DFT results

Crystal & Symmetry & Case & Functional & Remark & Result \\
\hline
the reaction ring-C6* → chain-C6* on Si-terminated NbSi2(10-12) & - & chain-C6: a chain of bare carbon atoms, ring-C6: a ring of bare carbon atoms & RPBE//rev-vdW-DF2 & not checked against measurements; the surface itself rearranges & reaction energy (each species adsorbed separately) -0.87 eV \\
InGaZnO$_4$ (space group R3m) doped with 3.1×10²¹ cm⁻³ Si on 25% of the Zn sites & - & crystal with Ga and Zn in separate layers, periodic array of neutral dopants, at the undoped r2SCAN lattice, no spin-orbit coupling & DFT-r2SCAN & the same calculation in HSE06 missed its lab check & optical effective mass of the electrons 0.884 m_e; unscreened plasma energy 3.09 eV \\
monoclinic (P21/c) HfO2 with Ce on 12.5% of the cation sites & - & clamped to the polar phase's (001) plane at +2% biaxial strain, in its own lowest orientation, one quasi-random Hf28Ce4O64 cell & r²SCAN+rVV10 & - & mean Bader charge of Ce 2.41 e; mean Bader charge of Hf 2.72 e; mean Bader charge of O -1.34 e \\
amorphous In-Ga-Zn oxide (In:Ga:Zn = 5:1:3) & - & O atom (bonded to 2 In and 2 Zn; 3.25 Å from the defect) at an O vacancy holding one H (charge +1; as H on metal; the missing O was bonded to 2 In and 2 Zn; nearest metals Zn at 1.7 Å, In at 2.5 Å, In at 2.7 Å, Zn at 2.8 Å and Ga at 3.1 Å) & DFT-r2SCAN & such values missed their lab check; a learned potential made the glass; includes a lasting rearrangement of the glass & quadrupole coupling C_Q of ¹⁷O 2.44 MHz; field-gradient asymmetry η 0.70 \\
GaN & P63mc & wurtzite structure, under a constant hydrostatic tension of 2 GPa, in shear on (0001) along [1-100], other stresses relaxed, stress and strain counted from the hydrostatic state & DFT-r2SCAN & on a coarse k-mesh that may miss the band edges & band gap (at r2SCAN's highest stress) 1.05 eV \\
Ir(111), with a quarter layer of O in fcc hollows (2×2), after adsorbing 11.8 Cl per nm² & - & removal of one surface atom as IrCl3(g), 1.02 nm² cell & rev-vdW-DF2//r²SCAN+rVV10 & not checked against measurements; a rebuilt layer, which a real surface needn't reach; an upper bound; r2SCAN+rVV10's magnetism here may be an artefact & removal energy (at the easiest site found, with any ligands taken from the surface) 3.73 eV \\
Hf(N(CH3)2)2Cp adsorbed on Si-terminated HfSi(210) (axes b < c < a) & - & - & RPBE//rev-vdW-DF2 & the same calculation in rev-vdW-DF2 missed its lab check & formation energy (against Hf(s), CH4(g), NH3(g) and H2(g)) 8.86 eV \\
MoOF$_3$(ads) → MoF$_3$(ads) + O(ads) on the Mo(111) surface & - & - & harmonic transition-state theory on r²SCAN+rVV10//rev-vdW-DF2 & the same calculation in rev-vdW-DF2 missed its lab check on barriers & log10 of the forward rate constant in s⁻¹ (200 °C) 4.2; log10 of the forward rate constant in s⁻¹ (300 °C) 5.7; log10 of the forward rate constant in s⁻¹ (400 °C) 6.8; log10 of the backward rate constant in s⁻¹ (300 °C, per site at unit coverages) 2.6 \\
gaseous GeMe(OMe)3⁺ & - & doublet, cation of: trimethoxy(methyl)germane & ωB97X-D3(BJ) & - & largest O-Ge-O angle 110 degrees \\
β-Si3N4(0001) with 6.0 NH2 and 6.0 NH per nm² & - & C atom (in C6H18HfN3; bonded to 2 H, N and C; one of 2 alike) of the adsorbed product of the step N-Hf(NEtMe)3* + NH3 → N-Hf(NH2)(NEtMe)2* + HNEtMe (earlier: Hf(NEtMe)4 binds at N-H and loses NEtMe as HNEtMe), coverage 0.67 per nm² & PBEsol ΔSCF on r²SCAN+rVV10 geometries & not checked against measurements; the product may have lower forms & core-level C 1s binding-energy shift (relative to C bonded to 2 H, N and C in gaseous Hf(NEtMe)4) -1.64 eV \\
HF on a fluorinated rutile SnO$_2$(110) slab with 4.7 terminal and 4.7 bridging F per square nanometre & - & coverage 0.78 per nm², intact & RPBE-D3//r²SCAN+rVV10 & not checked against measurements; depends on the slab's thickness & adsorption energy (negative if bound) -0.25 eV \\
a-InGaZnO$_4$ (cooling rate 3 K/ps) & - & Ga atom (bonded to 5 O; 2.90 Å from the defect) at an O vacancy (charge 0; the missing O was bonded to 3 In; nearest metals In at 1.7 Å, In at 2.1 Å, In at 2.4 Å, Ga at 2.9 Å and Ga at 3.5 Å) & LAK on r²SCAN geometries & such values missed their lab check; a learned potential made the glass & quadrupole coupling C_Q of ⁷¹Ga -13.7 MHz \\
bare anatase TiO2(101) & - & etch step (*Cl)2(*O)(*OH)TiCl2 → the surface without it + TiCl4(g) (TiCl4 leaving; once the site has reacted with 4 HCl), 1.16 nm² cell & r²SCAN+rVV10 & - & zero-point correction to the reaction energy (to the separated products) 0.01 eV \\
reaction RhCp(CO)2* → RhCp(CO)* + CO* on Rh(111) precovered with 12.7 H per nm² & - & 1.57 nm² cell & rev-vdW-DF2 & - & Rh-C distance in the transition state (breaking bond) 2.17 Å; magnitude of the transition state's imaginary frequency (rigid slab) 157 cm-1; net Bader charge on the adsorbate in the transition state -0.07 e; zero-point correction to the forward barrier -0.03 eV \\
reaction Ru(tmm)* → Ru(CH2C(CH)CH2)* + H* on Ru(10-15) & - & tmm: trimethylenemethane & optB88-vdW//rev-vdW-DF2 & this method puts whole depositions too far uphill & reaction energy (each species adsorbed separately) -0.12 eV \\
zinc-blende AlAs & F-43m & S on As's site, charge +1, no free-carrier scattering & r²SCAN + T-matrix and Boltzmann transport & this method missed its lab check on dopants that give free carriers; the defect's scattering is probably a little low & threshold defect concentration (lowering the lattice thermal conductivity at 300 K by 10%) 1.1e+19 cm⁻³; threshold defect concentration (lowering the lattice thermal conductivity at 300 K by 50%) 2e+20 cm⁻³ \\
CO$_2$ adsorbed on H-terminated Si(111), with one H on each top Si atom & - & coverage 0.87 per nm², intact & r²SCAN+rVV10 & - & deformation energy of the surface 0.00 eV; deformation energy of the adsorbate 0.00 eV; interaction energy of the deformed adsorbate and surface -0.14 eV; nonlocal dispersion term of the adsorption energy -0.10 eV; zero-point energy change on adsorption 0.01 eV; highest harmonic wavenumber of the adsorbate 2406 cm-1 \\
bare Mo(110) versus amorphous SiO2 with 4.1 Si-CH3 per nm² & - & initial uptake of MoCl5 with no inhibitor, precursor at 10 Pa & transition-state theory on optB88-vdW//r²SCAN+rVV10 (no better than guessing on published processes) & r2SCAN+rVV10 missed its lab check on sticking probabilities; first steps on ideal surfaces, not a film's selectivity; one patch of a glass that a learned potential made; the limits are for a further step that takes 1 s or no time; the slab may have a lower form; this approach missed its lab check on selectivity; uptake on Mo(110) may be too high & lower limit of log10 of the uptake rate on Mo(110) over that on methylated SiO2 (250 °C) 17.0; lower limit of log10 of the uptake rate on Mo(110) over that on methylated SiO2 (400 °C) 14.4; lower limit of log10 of the uptake rate on Mo(110) over that on methylated SiO2 (550 °C) 12.6; upper limit of log10 of the uptake rate on Mo(110) over that on methylated SiO2 (250 °C) 20.6; upper limit of log10 of the uptake rate on Mo(110) over that on methylated SiO2 (400 °C) 17.2; upper limit of log10 of the uptake rate on Mo(110) over that on methylated SiO2 (550 °C) 15.0 \\
regular Si–Si bond near the Si(001)/Si$_4$O$_5$N$_2$ interface & - & 1.0 Å into the Si from interface 1, total charge 0, reaction: among the atoms of Si-Si + HCl, a step that breaks Si-Si and Cl-H and forms Si-H, Si-Cl and Si-H & DFT-r2SCAN & one path at one site in one model; a more direct path may be much lower; not checked against measurements & forward barrier 1.06 eV; reverse barrier 0.82 eV \\
amorphous HfO2 with 6.7 OH per nm² & - & reaction C3H9OSi* + H2O → C3H10OSi + OH* at a full inhibitor layer of chlorotrimethylsilane (bound by SiMe3Cl + H* → SiC3H9* + HCl; 2.5 per nm²), 1.19 nm² cell, gas at 10 Pa & transition-state theory on optB88-vdW//r²SCAN+rVV10 & r2SCAN+rVV10 missed its lab check on layers' densities and losses; one patch of a glass that a learned potential made & log10 of the net rate per site in s⁻¹, ignoring competing reactions (150 °C) -0.8; log10 of the net rate per site in s⁻¹, ignoring competing reactions (250 °C) -0.5; log10 of the net rate per site in s⁻¹, ignoring competing reactions (350 °C) -0.4; log10 of the net rate per site in s⁻¹, ignoring competing reactions (450 °C) -0.2 \\
gas-phase dissociative electron attachment e⁻ + SnH2(NMe2) → SnH(NMe2) + H⁻ & - & - & B2GP-PLYP-D3(BJ)//ωB97X-D3(BJ) & not checked against measurements & thermochemical threshold energy at 0 K 0.84 eV \\
F_O in amorphous In-Ga-Zn-O (In:Ga:Zn = 2:2:1) & - & at an O site originally bonded to In at 2.04 Å, In at 2.06 Å, In at 2.07 Å & HISS & a learned potential made the glass; not checked against measurements; one site in one model & transition level below conduction band (+1/-1) -0.34 eV \\
4H-silicon carbide & P6$_3$mc, hexagonal & Fe-on-Si substitution ($\mathrm{Fe_{Si}}$), 4H polytype, charge +1, spin 3/2, on the hexagonal site of Si, about C3v symmetry, nucleus: C with 4 Si at 1.88 to 1.89 Å, 4.74 Å from the atom with the most spin, mean of 3 alike & r²SCAN on HSE06 geometries & the ground state is unsure; in a test radical the isotropic part was over 25% off the all-electron value & isotropic ¹³C hyperfine coupling a 2.66 MHz; axial ¹³C hyperfine coupling b (A∥ = a + 2b) 0.67 MHz \\
aqueous [MoO$_2$Cl$_2$(OH)]²⁻ ion & - & trigonal bipyramidal, doublet & B3LYP-D4/C-PCM with no outer waters & - & O-H bond length of the most positive H 0.971 Å; zero-point energy 53.8 kJ/mol; coordination number of Mo 5 \\
reaction Sn(CH$_3$)(OH)$_2$-OSn(OH)$_2$CH$_3$ + HF (aqueous Sn–O cleavage, tin-oxo resist cluster model) & - & 3 further explicit waters, etchant at 1 mol/L, a path on which the metal first binds the new group & ωB97M-V/SMD//B3LYP-D4 & this method missed its lab check; the change with temperature is unreliable; the metal has fewer neighbors than in many solids, so may react far more easily than its film; the metal may hold too few waters; ωB97M-V's barriers on metals are below measured ones; forms with a further bridge, which can be much lower, were left out & Gibbs energy barrier at 80 °C (largest rise from the reactants or any minimum reached first) 49.0 kJ/mol; log10 of the Eyring rate per bond in s⁻¹ (80 °C, 1 mol/L of etchant) 5.6 \\
ScAl7N8 & Cm & Na on Sc's site, an ordered alloy & r²SCAN with HSE06 band edges + a polaron self-interaction correction & - & zero phonon line (electron capture at charge -1) 2.92 eV; relaxation energy (electron capture at charge -1) 0.65 eV; mean phonon energy (electron capture at charge -1) 77 meV; lower bound on the Huang Rhys factor (electron capture at charge -1) 8.5; classical barrier to nonradiative capture (electron capture at charge -1) 1.99 eV; emission width at 300 K (electron capture at charge -1) 0.55 eV \\
Ru-for-W substitution in amorphous Ta$_{40}$W$_{35}$Si$_{25}$ & - & mean over sites & PBEsol on r²SCAN geometries & not checked against measurements; a learned potential made the glass; only 2 sites gave a value & substitution energy (against bulk Ru and bulk W) -0.77 eV \\
the gas-phase dissociation SnH(NH2)3 → SnH(NH2)2 + NH2 & - & - & ωB97M-V//ωB97X-D3(BJ) & not checked against measurements & bond dissociation energy at 0 K 3.16 eV \\
the gas-phase dissociation CHFClBr → CHFBr + Cl & - & - & B2GP-PLYP-D3(BJ)//ωB97X-D3(BJ) & not checked against measurements & bond dissociation energy at 0 K 3.34 eV \\
HI* → H* + I* on the Si-terminated (011) facet of RhSi (MnP structure type, axes b < a < c) & - & - & harmonic transition-state theory on rev-vdW-DF2 & this method missed its lab check on barriers; the saddle is mainly another motion than the bond's breaking & log10 of the forward rate constant in s⁻¹ (200 °C) 11.0; log10 of the forward rate constant in s⁻¹ (300 °C) 11.4; log10 of the forward rate constant in s⁻¹ (400 °C) 11.6; log10 of the backward rate constant in s⁻¹ (300 °C, per site at unit coverages) 1.3; log10 of the reaction probability per collision from the gas (300 °C) -0.1 \\
gas-phase reaction cyclo[C(CH2CH3)(SiI3)CHCHCHCH] → cyclo[C(CH2CH3)(SiI2)CHCHCHCH] + I & - & - & r²SCAN-D4//PBE0-D3(BJ) & not checked against measurements & reaction enthalpy at 298 K 268.4 kJ/mol \\
Cu (copper) & Fm$\bar{3}$m, cubic & Sc on Cu's site at the extrinsic stacking fault on (111) & DFT-r2SCAN & this method missed its lab check & change in the fault energy per 1% of sites (estimated for a dilute random solution) -3.7 mJ/m² \\